Relaxed structures from a DFT study of the aqueous cleavage of the Si-Br bond of Si(SiH3)3-Br (a cluster model of silicon after a halogen's etch) by HF2⁻; 2 further explicit waters

They can include metastable forms and fragments. Learned potentials proposed many of the starting structures.

The reactants' complex (1 Br, 2 F, 14 H, 2 O and 4 Si atoms, charge -1, singlet), relaxed in B3LYP-D4 in a continuum of water:
23
pbc="F F F"
Si 1.508 -2.016 0.502
Si -0.601 -1.09 0.939
Si -0.558 0.92 2.148
Si -2.136 -1.145 -0.831
Br -1.53 -2.614 2.496
F 1.096 -0.136 -2.937
F 0.387 0.472 -0.742
O 2.61 1.897 -0.135
O -0.968 2.678 -1.551
H 1.741 -3.222 1.34
H 1.614 -2.417 -0.925
H 2.577 -1.029 0.802
H -1.2 0.742 3.477
H 0.844 1.36 2.366
H -1.286 1.988 1.418
H -2.691 0.212 -1.073
H -3.267 -2.061 -0.524
H -1.479 -1.621 -2.076
H 0.795 0.1 -2.018
H 3.154 1.301 0.401
H 1.799 1.374 -0.324
H -1.904 2.432 -1.527
H -0.502 1.876 -1.225

The products' complex (1 Br, 2 F, 14 H, 2 O and 4 Si atoms, charge -1, singlet), relaxed in B3LYP-D4 in a continuum of water:
23
pbc="F F F"
Si 1.136 -0.025 -2.485
Si 1.512 -1.205 -0.487
Si 1.276 0.062 1.477
Si 0.539 -3.342 -0.404
Br -1.594 -0.614 -0.403
F -1.856 3.387 1.69
F 3.161 -1.531 -0.539
O -1.427 2.649 -0.592
O -2.571 0.764 2.564
H 0.17 -0.715 -3.377
H 0.663 1.361 -2.236
H 2.429 0.078 -3.225
H 2.626 0.226 2.095
H 0.745 1.422 1.212
H 0.413 -0.616 2.476
H -0.331 -3.61 -1.577
H 1.631 -4.361 -0.421
H -0.242 -3.554 0.841
H -2.351 1.696 2.375
H -1.457 1.661 -0.595
H -0.528 2.872 -0.888
H -2.289 0.292 1.755
H -1.655 3.103 0.743

An intermediate (1 Br, 2 F, 14 H, 2 O and 4 Si atoms, charge -1, singlet), relaxed in B3LYP-D4 in a continuum of water:
23
pbc="F F F"
Si 1.319 -0.531 1.28
Si -0.047 1.214 0.525
Si 0.36 3.337 1.425
Si -2.281 0.674 0.075
Br -1.071 0.873 3.239
F 0.562 1.43 -1.077
F -0.531 -2.397 -1.448
O 0.322 -0.599 -2.843
O 1.433 -4.122 -0.486
H 2.159 -0.105 2.43
H 2.253 -0.946 0.19
H 0.537 -1.729 1.67
H -0.895 4.011 1.846
H 0.996 4.209 0.391
H 1.294 3.281 2.578
H -2.649 -0.667 0.594
H -3.213 1.684 0.638
H -2.505 0.65 -1.402
H 0.436 0.198 -2.278
H -0.325 -0.346 -3.521
H -0.191 -1.643 -2.031
H 0.742 -3.523 -0.833
H 1.294 -4.954 -0.962

An intermediate (1 Br, 2 F, 14 H, 2 O and 4 Si atoms, charge -1, singlet), relaxed in B3LYP-D4 in a continuum of water:
23
pbc="F F F"
Si -2.129 -1.562 0.305
Si 0.03 -0.696 0.063
Si 0.711 -0.031 -2.075
Si 1.676 -1.589 1.465
Br 0.396 -3.284 -1.191
F -2.869 1.421 -1.993
F -1.989 2.282 0.016
O 2.038 2.236 1.004
O -0.207 0.922 0.885
H -3.005 -0.575 1.002
H -2.109 -2.795 1.132
H -2.748 -1.861 -1.01
H 2.082 -0.517 -2.381
H -0.219 -0.503 -3.13
H 0.748 1.46 -2.147
H 2.015 -0.613 2.543
H 2.927 -1.878 0.719
H 1.201 -2.83 2.128
H -2.494 1.791 -1.133
H 2.042 3.014 0.423
H 2.266 2.578 1.884
H 0.63 1.484 0.972
H -0.992 1.544 0.522
